r2SCAN predicts that Au3InY2 (#69) has a resistivity times mean free path along worst axis of 19.6 ×10⁻¹⁶ Ω m².
r²SCAN+rVV10 predicts that Se6TiV2 (#12) has a resistivity times mean free path along worst axis of 909 ×10⁻¹⁶ Ω m² and a spin polarisation of current of -37 %.
r2SCAN predicts that CoCu (#156) has a resistivity times mean free path along worst axis of 14.0 ×10⁻¹⁶ Ω m² and a spin polarisation of current of 63 %.
r2SCAN predicts that CaNi3Si2 (#12) has a resistivity times mean free path along worst axis of 22.9 ×10⁻¹⁶ Ω m².
r2SCAN predicts that Ba4RhSb (#15) has a resistivity times mean free path along worst axis of 88.7 ×10⁻¹⁶ Ω m² and a spin polarisation of current of -26 %.
r2SCAN gives AuCu2Pt8 (#12) a resistivity times mean free path along worst axis of 15.6 ×10⁻¹⁶ Ω m².
r2SCAN gives AgLa2Pt4Sb3 (#115) a resistivity times mean free path along worst axis of 55.6 ×10⁻¹⁶ Ω m².
r2SCAN predicts that Au5Sb3 (#123) has a resistivity times mean free path along worst axis of 12.5 ×10⁻¹⁶ Ω m².